Computed values

According to MACE-MPA-0 (machine-learned potential), the neutral point defect Rh_Ga in MnRh2Ga4 in P4/mmm, #123 (28-atom supercell, referenced to the pure elements) has a ΔE_f of 1.1 eV.
According to SCAN, a neutral O vacancy in RaPdO2 in Cmcm (32-atom cell, from the pure elements) (remark: doubtful: it includes the strain energy of another functional's geometry) has a ΔE_f of 3.0 eV.
At the HSE06 level, the neutral point defect Vac_Cs in CsAuTe2Se in C2/c, #15 (40-atom supercell, referenced to the pure elements) (remark: doubtful: it includes the strain energy of another functional's geometry) shows a ΔE_f of 3.2 eV.
According to r2SCAN, the neutral point defect Vac_Ca in CaB2NbO6 in R-3, #148 (40-atom supercell, referenced to the pure elements) has a ΔE_f of 3.2 eV.
According to PBEsol, the neutral point defect Vac_S (site 9 of 9) in a sheet of HfSn4S9Se (30-atom supercell, referenced to the pure elements) has a ΔE_f of 1.6 eV.
According to PBEsol, the neutral point defect Vac_Si (site 3 of 9) in Ge7Si9 in Cm, #8 (48-atom cell, Si-rich growth conditions) (remark: doubtful) has a ΔE_f of 2.9 eV.
According to MACE-MPA-0 (machine-learned potential), the neutral point defect Ga_Al (site 2 of 5) in GaAl5As3Sb3 in Cm, #8 (24-atom supercell, referenced to the pure elements) has a ΔE_f of 0.0 eV.
According to r2SCAN, the neutral point defect Vac_P (site 8 of 8) in InGa3Al4P8 in R3m, #160 (48-atom supercell, referenced to the pure elements) has a ΔE_f of 2.5 eV.
At the r2SCAN level, the neutral point defect Li_i in Ga3AlN2As2 in Pm, #6 (32-atom supercell, referenced to the pure elements) (remark: doubtful: a reported test of magnetic order or of stability may not show what is said of it) shows a ΔE_f of -0.7 eV.
According to r²SCAN+D3(BJ), the neutral point defect Se_S (site 3 of 7) in HfZr3S7Se in P3m1, #156 (36-atom supercell, referenced to the pure elements) has a ΔE_f of 0.5 eV.
At the MACE-MPA-0 (machine-learned potential) level, the neutral point defect In_i in In3Ga4AlN8 in Pm, #6 (32-atom supercell, referenced to the pure elements) shows a ΔE_f of 5.4 eV.
At the r²SCAN+SOC level, the neutral point defect In_Y in Y2Zn2In in P4/mbm, #127 (30-atom supercell, referenced to the pure elements) (remark: doubtful: it includes the strain energy of another functional's geometry) shows a ΔE_f of 1.2 eV.